Calculated properties

We ran a mean-field microkinetic model on optB88-vdW//rev-vdW-DF2 (worse than guessing on published processes) on thermal ALD of Rh on Rh(111) from Rh(hfac)(CO)2, then HCHO (doses: 10 Pa for 2 s then 100 Pa for 10 s, with 5 s purges, hfac: hexafluoroacetylacetonate) (remark: this model missed its lab check; the model has no sink for the precursor's carbon, so any that stays limits growth; no growth of Rh, with solid C favoured; that may be false, as this functional puts deposition too far uphill) and found that its net GPC (Rh, 100 °C) is 0.00 atoms/nm² and its net GPC (Rh, 200 °C) is 0.059 atoms/nm².